First-principles data

Within r2SCAN+D3(BJ), trigonal Hf$_2$S$_4$Se$_2$Ti [P3m1, No. 156] (at the lattice parameters of Hf$_2$SnS$_4$Se$_2$) is found to have an avg. NN distance r$_{NN}$ of 2.550 angstrom and a mean bond length between the Ti site and its 6 nearest neighbours of 2.536 angstrom.